{"formula": "14H-SiC", "sg": "P3m1", "case": "+1.6% uniaxial strain along [1-100]", "xc": "GGA-PBEsol", "directional harmonic mean hole mass ⟨1/m_h*⟩⁻¹ [m_0]": 0.689, "strain energy [meV/atom]": 3.733, "longitudinal stress in uniaxial tension (+) or compression (−) [GPa]": 7.269, "experimental value": "unstrained SiC (phase not stated): hole mass = 1 m_e (mean value)"}